r2SCAN meta-GGA predicts that LaNiGa2 in Cmcm has a shear modulus of 34 GPa and a Young's modulus of 91 GPa.
HSE06 hybrid DFT gives AgCuTh2N2S2 in P-4m2 a net magnetic moment of 0.00 μB per atom.
DFT (PBEsol) gives TiHf₂ScN₄ in Cmmm a net magnetic moment of 0.00 μB per atom.
r2SCAN meta-GGA predicts that TaSn₃Nd₃PbO₁₄ in P2₁ has a volume of 13.7 Å³ per atom.